cubic W(2 1 1) (space group Im-3m), without surface reconstruction / LDA on rescaled PBEsol geometries (remark: not checked against measurements) / work function Φ: 4.6 eV; vs measured: work function = 4.5 eV ((211) face, photoelectric)
cubic TiN(1 5 3) (space group Fm-3m), bulk-terminated steps on Ti-terminated (111) terraces, second most stable edge termination in PBEsol at chemical potentials midway between the elemental limits, lowest-coordinated atom Ti (CN = 2), stoichiometric / LDA on rescaled PBEsol geometries (remark: not checked against measurements) / work function Φ: 3.5 eV; vs measured: TiN (Fm-3m): work function = 3.74 eV